## V2Te3 (R-3c), neutral vanadium interstitial, 30-atom supercell
PBEsol results
density of states N(E) averaged over approximately EF ± 0.4 eV: 0.760 states/eV per atom
spin polarisation of the electronic states near the Fermi level: 8.33 %
net magnetic moment of the simulation cell (spin only): 2.094 μ_B
highest spin magnetic moment among all atomic sites: 1.917 μ_B

## Nb5Cu4Si4 (I4/m)
PBEsol results
density of states N(E) averaged over approximately EF ± 0.4 eV: 0.338 states/eV per atom

## La3Zn2Sn2 (Immm)
optB88-vdW results
density of states N(E) averaged over approximately EF ± 0.4 eV: 0.874 states/eV per atom

## ZrTaV2Ge2 (P4mm), Vac_{Ge}^× center (next to 4 Ta, 4 V and 1 Zr), 24-atom supercell
r²SCAN+SOC results
density of states N(E) averaged over approximately EF ± 0.4 eV: 0.573 states/eV per atom